DFT results

At the optB88-vdW//r2SCAN+rVV10 level, isopropoxodimethylaluminium adsorbed on a full inhibitor layer of (dimethylamino)trimethylsilane (bound by SiMe3(NMe2) + H* → SiC3H9* + C2H7N; 2.8 per nm²), less one molecule per cell, on OH-terminated amorphous SiO2 (4.1 OH nm⁻²) (surface cell area 1.45 nm²) (remark: not checked against measurements; one patch of a glass that a learned potential made; the slab has a lower form) shows a molecular adsorption energy (negative if bound) of -1.19 eV.